HISS+SOC predicts that Ga2 In6 O8 Pt1 (space group Fm-3m, No. 225) has a volume of 14.5 A^3/atom.
PET-OMat-S (machine-learned potential) predicts that S substituting for Se in HgGa4As4Se (space group R3m) (1 in 4) has a ΔE_sub of -0.10 eV.
GGA-PBEsol predicts that a (0001) slab of Mg3 Sc3 Y1 (space group P63/m, No. 176) (10.5 Å thick film) has a work function φ of 3.75 eV.
r²SCAN gives a (110) slab of Ba1 In5 Y4 (space group P4/mmm, No. 123) (8.0 Å thick film) a mean nearest-neighbor separation of 3.260 Å, a height difference between the highest and lowest nuclei in the film of 6.372 Å and a shortest interatomic contact of 3.169 Å.
sX-LDA gives Mg1 S5 Te1 Zn5 (space group P3m1, No. 156) a calculated largest energy gap near the Fermi level of 0.905 eV and a calculated energy of the lowest unoccupied state relative to the highest occupied state of 0.905 eV.
rev-vdW-DF2 predicts that C2 N1 Zr6 (space group P-31m, No. 162) has a density of states N(E) averaged over approximately EF ± 0.4 eV of 0.853 states/eV per atom.
r²SCAN gives Al8 Ga1 In1 N10 (space group P4/m, No. 83) an electron effective mass of 0.41 m0.
r²SCAN+SOC gives a (100) slab of La2 P1 Sb2 Sc2 (space group I4/mmm, No. 139) (7.2 Å thick film) a work function φ of 3.24 eV.